Computed values

We ran r²SCAN+rVV10 on acetic acid adsorbed on GaN(0001), with three Cl for every four top Ga atoms (undissociated, 0.95 molecules/nm²) (remark: not checked against measurements; the slab has an unscreened polarization field; a bond of the surface opens) and found that its ΔE_ads (negative means binding) is -0.83 eV.

We ran optB88-vdW//rev-vdW-DF2 on (CH3)2NNH2(ad) on an Ir(111) slab preloaded with 1.9 C5H4Et groups per nm² (A = 1.61 nm²) (remark: the same calculation in rev-vdW-DF2 missed its lab check on clean surfaces) and found that its binding energy to the surface (negative if bound) is -1.32 eV.

When Si2Cl6 adsorbed on fluorinated anatase TiO2(101), with 5.2 terminal F and 5.2 bridging F per nm² (coverage 0.86 per nm², intact) is calculated with HSE06-D3//r²SCAN+rVV10 (remark: not checked against measurements), the ΔE_ads (negative means binding) is -0.69 eV.

When Ru(EtCp)2 adsorbed on hydroxylated bixbyite In2O3(111), with 3.4 bridging OH per nm² (coverage 0.56 per nm², intact) is calculated with HSE06-D3//r²SCAN+rVV10 (remark: not checked against measurements), the ΔE_ads (negative means binding) is -1.38 eV.

When GaMe3 adsorbed on α-quartz SiO2(0001) with 9.7 F per nm² (undissociated, 0.70 molecules/nm²) is calculated with RPBE-D3//r²SCAN+rVV10 (remark: not checked against measurements), the ΔE_ads (negative means binding) is -0.26 eV.

We ran RPBE-D3//r²SCAN+rVV10 on HI precursor or reactant on an unpassivated monoclinic HfO2(-111) surface (undissociated, 0.76 molecules/nm²) (remark: not checked against measurements; at best metastable, as a reacted form is lower in r2SCAN+rVV10) and found that its ΔE_ads (negative means binding) is -0.42 eV.

When SiCl4 adsorbed on Si-terminated MnP-type RhSi(011) (axes b < a < c) precovered with 3.8 PF3 per nm² (A = 1.58 nm²) is calculated with optB88-vdW//rev-vdW-DF2 (remark: the same calculation in rev-vdW-DF2 missed its lab check on clean surfaces), the binding energy to the surface (negative if bound) is -0.61 eV and the shift in adsorption energy vs. the clean surface (positive if weaker) is -0.05 eV.

We ran r²SCAN+rVV10//rev-vdW-DF2 on an Al(CH3)3 surface species on the mixed Al–Sc termination of Al3Sc(111) with cyclopentadienyl (Cp) preadsorbed at an areal density of 3.0 nm⁻² (A = 2.03 nm²) (remark: the same calculation in rev-vdW-DF2 missed its lab check on clean surfaces; the surface itself rearranges; may include a further rebuilding of the surface) and found that its binding energy to the surface (negative if bound) is -0.61 eV.

We ran RPBE//rev-vdW-DF2 on Sc(Me-amd)Cp2 adsorbed on Sc/Si-terminated ScSi(010) (axes c < a < b) (Me-amd: N,N'-dimethylacetamidinate) (remark: the same calculation in rev-vdW-DF2 missed its lab check; an adsorbate's ring lies on the surface, and has nearly left its metal; some starts fell apart, so it may be short-lived) and found that its binding energy to the surface (negative if bound) is 0.06 eV and its ΔE_f [Sc(s), CH4(g), NH3(g), H2(g) reference] is 15.14 eV.

When an Al(CH3)3 adsorbate on Al-terminated Al3Ti(110) bearing 8.6 Br atoms nm⁻² (A = 1.4 nm²) is calculated with r²SCAN+rVV10//rev-vdW-DF2 (remark: the same calculation in rev-vdW-DF2 missed its lab check on clean surfaces; the surface itself rearranges; the layer rearranges into a lower form than its reference; an adsorbed state may be short-lived; it may split as it lands; the layer has a lower arrangement that the search missed; may include a further rebuilding of the surface), the binding energy to the surface (negative if bound) is -0.51 eV.

We ran HSE06-D3//r²SCAN+rVV10 on ZnEt2 adsorbed on amorphous Si3N4 with 4.3 F and 4.3 NH per nm² (undissociated, 0.86 molecules/nm²) (remark: not checked against measurements; one small patch, and a learned potential made the glass; the surface is metastable, as it has a lower form) and found that its ΔE_ads (negative means binding) is -0.82 eV.

When adsorbed SiH(CH3)3 on Mo(110) with preadsorbed Si at 10.7 atoms/nm² (A = 1.12 nm²) is calculated with rev-vdW-DF2 (remark: this method missed its lab check on clean surfaces), the binding energy to the surface (negative if bound) is -0.47 eV.

When CH3CH2I adsorbed on Ru(0001) precovered with 2.5 acac per nm² (1.59 nm² cell, acac: acetylacetonate) is calculated with r²SCAN+rVV10//rev-vdW-DF2 (remark: the same calculation in rev-vdW-DF2 missed its lab check on clean surfaces), the binding energy to the surface (negative if bound) is -1.70 eV.

We ran HSE06-D3//r²SCAN+rVV10 on W(NtBu)2(NMe2)2 adsorbed on bare MgO(100) (coverage 0.57 per nm², intact) (remark: not checked against measurements) and found that its ΔE_ads (negative means binding) is -2.18 eV.

When CH3CHCH2 on the Si-terminated IrSi(011) surface (axes b < a < c) with a precoverage of 5.1 Cl per nm² (A = 1.57 nm²) is calculated with r²SCAN+rVV10//rev-vdW-DF2 (remark: the same calculation in rev-vdW-DF2 missed its lab check on clean surfaces), the binding energy to the surface (negative if bound) is -0.71 eV and the shift in adsorption energy vs. the clean surface (positive if weaker) is 0.72 eV.

We ran RPBE//rev-vdW-DF2 on AlH(N(CH3)2)2 adsorbed on Al/Cu-terminated θ-CuAl2(101) (remark: the same calculation in rev-vdW-DF2 missed its lab check) and found that its binding energy to the surface (negative if bound) is -0.87 eV and its ΔE_f [Al(s), CH4(g), NH3(g), H2(g) reference] is 3.69 eV.